Calculated properties

Within r²SCAN+rVV10, a Cl atom (in ClF, which has no bond to the surface; bonded to F) of reacted ClF3 (split into ClF (with no bond to the surface) and 2 × F (on Si)) on 4H-SiC(0001), with one H on each top Si atom (coverage 1.02 per nm²) (remark: other products may be lower) is found to have a Cl-F bond distance of 1.69 Å and a height relative to the topmost heavy atom of the surface before adsorption of 3.2 Å.